First-principles data

| compound | symmetry | method | remark | result |
|---|---|---|---|---|
| Na2Mn2O3 | No. 96 | r2SCAN+U | - | formation enthalpy -1.79 eV/atom |
| TlCrMoF6 | C2/c | r2SCAN+U shifted to the HSE06 gap | - | direct optical absorption onset E_onset at 1 μm⁻¹ 4.31 eV; computed onset energy in excess of the band gap E_g 0.49 eV; direct optical absorption onset E_onset at 10 μm⁻¹ 7.19 eV; direct-transition absorption coefficient α(589 nm) 0.00 per μm; photovoltaic efficiency limit of a 0.5 μm film from direct optical transitions 0.1 % |
| barium pyroborate (Ba2B2O5) | No. 2 | r2SCAN meta-GGA | - | stiffness matrix element C24 -5.2 GPa; stiffness matrix element C25 -0.6 GPa; stiffness matrix element C26 19.8 GPa; stiffness matrix element C34 -25.8 GPa; stiffness matrix element C35 7.7 GPa; stiffness matrix element C36 6.3 GPa |
| Zr4Ni | No. 2 | r2SCAN meta-GGA | - | ħω_p 2.30 eV; rms Fermi velocity ⟨v_F²⟩^(1/2) 2.00 ×10⁵ m/s; ρλ 20.2 ×10⁻¹⁶ Ω m²; smallest principal plasma frequency 1.95 eV; ħω_p (max) 2.63 eV; resistivity–mean free path product along the best axis 15.9 ×10⁻¹⁶ Ω m² |
| V2Ni8As | No. 12 | r2SCAN meta-GGA | - | volume 11.2 Å^3/atom |
| NpIn3 | No. 221 | r2SCAN meta-GGA | - | net magnetization 0.00 Bohr magnetons per atom |
| Ti2ReZn | No. 123 | r2SCAN meta-GGA | - | ħω_p 3.71 eV; rms Fermi velocity ⟨v_F²⟩^(1/2) 3.59 ×10⁵ m/s; ρλ 13.5 ×10⁻¹⁶ Ω m²; smallest principal plasma frequency 3.60 eV; ħω_p (max) 3.77 eV; resistivity–mean free path product along the best axis 13.3 ×10⁻¹⁶ Ω m² |
| Heusler CeAu2In | - | r2SCAN meta-GGA | - | shortest Au–In distance 3.08 Å; shortest Ce–Au distance 3.08 Å |
| Y6Ag5Bi | No. 71 | r2SCAN meta-GGA | - | average QTAIM atomic volume of Y 17.5 Å3; average QTAIM atomic volume of Ag 30.8 Å3; average QTAIM atomic volume of Bi 38.3 Å3 |
| Nb4RhIr3 | No. 47 | r2SCAN meta-GGA | - | shear modulus 102 GPa; elastic modulus 270 GPa; Poisson's ratio 0.33; D_calc 13.8 g/cm³; inverse volume compressibility 264 GPa; A^U 1.1 |
| Bi4Cu3V2O14 | P-1 | r2SCAN+U | - | formation enthalpy -1.59 eV/atom |
| orthoferrite EuFeO3 | No. 62 | HSE06 hybrid DFT | - | largest sphere-integrated Eu moment magnitude 5.90 μ_B; largest sphere-integrated Fe moment magnitude 3.98 μ_B |
| Ti8CrSb2 | No. 71 | r2SCAN meta-GGA | - | formation enthalpy -0.24 eV/atom |
| Ba2Pd3In | No. 166 | r2SCAN meta-GGA | - | shear modulus 16.8 GPa; elastic modulus 46.2 GPa; Poisson's ratio 0.38; D_calc 8.28 g/cm³; inverse volume compressibility 62.1 GPa; A^U 1.8 |
| V3Mn4Al | No. 47 | r2SCAN meta-GGA | - | saturation magnetization 0.44 T; P(E_F) 58 % |
| InSnCl3 | No. 148 | r2SCAN meta-GGA | - | r2SCAN gap without SOC 2.91 eV |
| IrSn2 | No. 225 | r2SCAN meta-GGA | metallic, and in good metals electrons carry most of the heat | electronic thermal conductivity from the Wiedemann–Franz law at 300 K 49 W m-1 K-1; ratio of bulk to shear moduli (K/G) 3.77; longitudinal sound velocity 3.98 km s⁻¹; transverse acoustic velocity 1.76 km s⁻¹; Debye-averaged speed of sound 1.99 km s⁻¹; Debye temp. 213 K; lower limit of lattice thermal conductivity 0.54 W m-1 K-1 |
| Y5Sb2P | No. 62 | r2SCAN+rVV10 | - | volume 26.2 Å^3/atom |
| Y3Fe2Co6Ni | R-3m | r2SCAN meta-GGA | - | logarithmic volume derivative of the magnetic moment 0.83; inverse volume compressibility 121 GPa |
| CsRb(SeH)2 | No. 87 | r2SCAN+rVV10 | - | volume 26.2 Å^3/atom |
| RbLiNbF6 | No. 163 | r2SCAN meta-GGA | - | computed bandgap energy 0.89 eV |
| Sr4TeSe3 | No. 13 | r2SCAN+rVV10 | - | effective mass of electrons 0.39 m_0 |
| NaAcNbN3 | C2/c | r2SCAN meta-GGA | - | electron effective mass m_n* (density of states) 0.61 m_0; effective density of states for electrons at T = 300 K 1.2e+19 per cm³; energy of the next conduction band above the lowest one 0.97 eV; effective mass (holes) 1.1 m_0; hole DOS mass m_dh 1.4 m_0; N_v at 300 K 4.3e+19 per cm³ |
| honeycomb sodium iridate | - | r2SCAN meta-GGA | - | average Bader charge of Na 0.87 e; average Bader charge of Ir 1.64 e; average Bader charge of O -1.13 e |